Simulation summary

We ran HSE06 hybrid DFT on BaMg2Cd3 (P4/mmm) and found that its calculated energy band gap is 0.0 eV.

We ran PET-OMat-S (machine-learned potential) on Cs2PtIClBr2 (Pm) and found that its bulk modulus K is 8 GPa.